When neutral V_Ag (site 2 of 2) in CrAu12Ag3 (space group P4/mmm) (supercell of 32 atoms) is calculated with optB86b-vdW, the density of states within about 0.4 eV of the Fermi level is 0.579 states/eV per atom, the spin polarisation near the Fermi level is 5.01 %, the net spin moment of the cell is 4.133 μB and the largest spin moment on one atom is 3.696 μB. We ran r2SCAN on Fe6CoGe (space group P4/mmm) and found that its density of states within about 0.4 eV of the Fermi level is 0.534 states/eV per atom, its spin polarisation near the Fermi level is -39.91 % and its largest spin moment on one atom is 2.799 μB. We ran optPBE-vdW on Si_Ga in TaV2Ga (space group P4/mmm) (1 out of 8) and found that its density of states within about 0.4 eV of the Fermi level is 0.871 states/eV per atom. When Ga_Si in Ba2Pt5Si (space group I4mm) (1 out of 4) is calculated with PBEsol, the density of states within about 0.4 eV of the Fermi level is 0.391 states/eV per atom. We ran HSE06 on Ta_Sc in ScPdNiGa (space group F-43m) (1 out of 8) and found that its density of states within about 0.4 eV of the Fermi level is 0.427 states/eV per atom. When Pd4CuAgSn8 (space group C2/m) is calculated with PBEsol, the density of states within about 0.4 eV of the Fermi level is 0.382 states/eV per atom and the energy of mixing from Pd2AgSn4 and Pd2CuSn4 in the R-3m structure is 5.530 meV/atom. We ran PBEsol on neutral Mg_Zr (next to 12 Zr) in MgZr3 (space group P4/mmm) (supercell of 36 atoms) and found that its density of states within about 0.4 eV of the Fermi level is 1.002 states/eV per atom. We ran r2SCAN on Ge_Al (next to 10 Al and 3 Co) in Co2Al5 (space group P6_3/mmc) (1 out of 20) and found that its density of states within about 0.4 eV of the Fermi level is 0.264 states/eV per atom. When Zr3Nb2Ge3 (space group P6_3/mcm) is calculated with HSE06, the density of states within about 0.4 eV of the Fermi level is 0.449 states/eV per atom. We ran HSE06 on Mn_Cr in CrAl3 (space group I4/mmm) (1 out of 8) and found that its density of states within about 0.4 eV of the Fermi level is 0.211 states/eV per atom, its spin polarisation near the Fermi level is -1.45 %, its net spin moment of the cell is 0.116 μB and its largest spin moment on one atom is 3.827 μB. We ran SG4 on Mg_Ti in TiCuAl6 (space group P4/mmm) (1 out of 4) and found that its density of states within about 0.4 eV of the Fermi level is 0.460 states/eV per atom. When NaCd4As3 (space group R-3m) is calculated with r²SCAN+D3(BJ), the density of states within about 0.4 eV of the Fermi level is 0.054 states/eV per atom. We ran r2SCAN on neutral Ge_Sn (site 1 of 4) in ordered Sn0.4Ge0.6 (space group Cm) (supercell of 30 atoms) and found that its density of states within about 0.4 eV of the Fermi level is 0.048 states/eV per atom. We ran r2SCAN on neutral Ir_Cu in Mg2IrCu3 (space group R-3m) (supercell of 24 atoms) and found that its density of states within about 0.4 eV of the Fermi level is 0.457 states/eV per atom. When AuSb2F12 (space group P-1) is calculated with TM (remark: doubtful: the average over energy may be far from the value at the Fermi level itself, and can even change the other way), the density of states within about 0.4 eV of the Fermi level is 0.183 states/eV per atom. When ZrCoNiZn (space group F-43m) is calculated with r2SCAN, the density of states within about 0.4 eV of the Fermi level is 0.706 states/eV per atom. We ran r2SCAN on CrRh2Se4 (space group P-1) and found that its density of states within about 0.4 eV of the Fermi level is 0.343 states/eV per atom and its largest spin moment on one atom is 3.342 μB. We ran HSE06 on MoP2 (space group Cmc2_1) and found that its density of states within about 0.4 eV of the Fermi level is 0.121 states/eV per atom. When neutral H_i in TaVRh6 (space group P4/mmm) (supercell of 32 atoms) is calculated with r²SCAN+SOC, the density of states within about 0.4 eV of the Fermi level is 0.579 states/eV per atom. We ran r2SCAN on Zr substituting for Mn in MnAl (space group Pm-3m) (1 in 16) and found that its density of states within about 0.4 eV of the Fermi level is 0.505 states/eV per atom, its spin polarisation near the Fermi level is -40.98 % and its largest spin moment on one atom is 3.505 μB. We ran LDA on Sr2Pt6BP (space group R-3m) and found that its density of states within about 0.4 eV of the Fermi level is 0.370 states/eV per atom. When CuSn2Sb3 (space group Cc) is calculated with r²SCAN+SOC, the density of states within about 0.4 eV of the Fermi level is 0.122 states/eV per atom. We ran HISS on neutral Hf_Ir in HfZrMoIr (space group F-43m) (supercell of 32 atoms) and found that its density of states within about 0.4 eV of the Fermi level is 0.436 states/eV per atom. When ordered RhZn2Ge0.5Si0.5 (space group P-6m2) is calculated with HSE06 (remark: doubtful: the average over energy may be far from the value at the Fermi level itself, and can even change the other way), the density of states within about 0.4 eV of the Fermi level is 0.161 states/eV per atom.